DFT results

crystal & space group & case & functional & result \\
\hline
ilmenite-type magnesium metagermanate (0001) surface & - & 13.9 Å thick & PBE & average nearest-neighbor distance 1.917 Å; slab thickness between the outermost nuclei 12.10 Å; shortest interatomic distance 1.866 Å \\
PtNi$_{2}$ (001) surface & Immm, orthorhombic & 15.5 Å thick & r²SCAN & density of states N(E) averaged over approximately E$_{F}$ ± 0.2 eV 1.135 states/eV per atom; spin polarization P close to the Fermi level -74.44 %; largest on-site spin moment 1.066 μB \\